Computed values

CdTiCl₆, 2D sheet; DFT-PBEsol; lowest Γ-point phonon frequency excluding acoustic modes (imaginary reported as negative) 35.10 cm⁻¹